DFT results

At the r2SCAN on r2SCAN+rVV10 geometries level, a Cl atom (bonded to Al; one of 2 alike) of intact adsorbed AlCl3 on bare Ge(100) p(2×2) surface with tilted dimers (surface concentration Γ = 0.78 nm⁻²) shows a Bader charge of Cl (ground state) of -0.80 e, a Bader charge of Cl (with the core hole, counting its charge) of 0.02 e, an adsorbate's gain of Bader electrons with the core hole (which overstates the charge transfer) of 0.27 and a range of the initial-state Cl 2p3/2 shifts over the like atoms (highest less lowest) of 0.33 eV. According to r2SCAN on r2SCAN+rVV10 geometries, a Cl atom (bonded to 3 Cu of the surface; one of 2 alike) of the adsorbed product of the step MoCl4* → MoCl3* + Cl* (earlier: MoCl5 dissociates at its bond to Cl) on pristine copper (111) substrate (surface concentration Γ = 1.14 nm⁻²) (remark: the product may have lower forms) has a Bader charge of Cl (ground state) of -0.53 e, a Bader charge of Cl (with the core hole, counting its charge) of -0.02 e and an adsorbate's gain of Bader electrons with the core hole (which overstates the charge transfer) of 0.61. According to r2SCAN on r2SCAN+rVV10 geometries, a Cl atom (bonded to Mo, and to Ti of the surface; Cl-Mo 2.86 Å, Cl-surface Ti 2.39 Å) of intact adsorbed MoOCl4 on bare anatase TiO2(101) (coverage 0.86 per nm²) (remark: partly dissociated, with a bond stretched by over 18%; at best metastable, as a reacted form is lower) has a Bader charge of Cl (ground state) of -0.63 e, a Bader charge of Cl (with the core hole, counting its charge) of 0.04 e and an adsorbate's gain of Bader electrons with the core hole (which overstates the charge transfer) of 0.24. At the r2SCAN on r2SCAN+rVV10 geometries level, a Cl atom (in Cl4Hf; bonded to Hf; Cl-Hf 2.34 Å; one of 2 alike) of reacted HfCl4 (turned into Cl4H2HfS (with H2S from the slab, on S and Zn)) on sphalerite-type ZnS(110) with one H2S for each top-layer Zn, one third of them dissociated into SH and H (surface concentration Γ = 0.82 nm⁻²) (remark: the surface is metastable, as it has a lower form; other products may be lower) shows a Bader charge of Cl (ground state) of -0.59 e, a Bader charge of Cl (with the core hole, counting its charge) of 0.10 e and an adsorbate's gain of Bader electrons with the core hole (which overstates the charge transfer) of 0.20. According to r2SCAN on r2SCAN+rVV10 geometries, a Cl atom (bonded to 3 Rh of the surface; one of 2 alike) of reacted GaCl3 (split into ClGa (on Rh) and 2 × Cl (on Rh)) on pristine rhodium (111) substrate (surface concentration Γ = 1.01 nm⁻²) (remark: other products may be lower) has a Bader charge of Cl (ground state) of -0.39 e, a Bader charge of Cl (with the core hole, counting its charge) of 0.00 e, an adsorbate's gain of Bader electrons with the core hole (which overstates the charge transfer) of 0.66 and a range of the initial-state Cl 2p3/2 shifts over the like atoms (highest less lowest) of 0.08 eV. According to r2SCAN, Cl trapped at a vacancy of Hf in HfN (space group Fm-3m) (Cl next to 6 N and 4 Hf) has a Bader charge of Cl of -0.71 e and a Bader volume of Cl of 16.0 Å³. According to r2SCAN, an interstitial Cl atom (Cl_i) in zirconium silicide ZrSi2 (space group Cmcm) (minimum-energy configuration, Cl_Si plus kicked-out Si, Cl coordination 2 Zr + 7 Si, off-lattice host Si) has a Bader charge of Cl of -0.80 e and a Bader volume of Cl of 17.6 Å³. At the r2SCAN on r2SCAN+rVV10 geometries level, a Cl atom (bonded to 2 Zn of the surface) of reacted Cl2 (split into Cl (on Zn) and Cl (on O and Zn)) on hydroxylated wurtzite ZnO(0001) (5.6 bridging OH/nm²) (surface concentration Γ = 0.92 nm⁻²) (remark: the slab has an unscreened polarization field; other products may be lower) shows a Bader charge of Cl (ground state) of -0.68 e, a Bader charge of Cl (with the core hole, counting its charge) of 0.01 e and an adsorbate's gain of Bader electrons with the core hole (which overstates the charge transfer) of 0.32. According to r2SCAN on r2SCAN+rVV10 geometries, a Cl atom (in Cl4Si2; bonded to Si; one of 4 alike) of reacted Si2Cl6 (split into Cl4Si2 (on O) and 2 × Cl (on Ga)) on bare β-Ga2O3 (010) surface (surface concentration Γ = 0.73 nm⁻²) (remark: the surface is metastable, as it has a lower form; other products may be lower) has a Bader charge of Cl (ground state) of -0.74 e, a Bader charge of Cl (with the core hole, counting its charge) of 0.03 e, an adsorbate's gain of Bader electrons with the core hole (which overstates the charge transfer) of 0.19 and a range of the initial-state Cl 2p3/2 shifts over the like atoms (highest less lowest) of 0.65 eV.